## reaction MoO(Cp)* → MoO* + (Cp)* on Mo(110)
rev-vdW-DF2 results
Mo-C distance in the transition state (breaking bond): 2.68 Å
magnitude of the transition state's imaginary frequency (rigid slab): 71 cm-1
net Bader charge on the adsorbate in the transition state: -1.63 e
zero-point correction to the forward barrier: -0.05 eV

## reaction Mo(cyclo[CCHCHCHCHCH])* → Mo* + cyclo[CCHCHCHCHCH]* on Si-terminated hexagonal MoSi2(10-11)
rev-vdW-DF2 results
remark: the saddle has no imaginary mode on a rigid slab
Mo-C distance in the transition state (breaking bond): 3.75 Å
net Bader charge on the adsorbate in the transition state: -0.62 e
zero-point correction to the forward barrier: -0.02 eV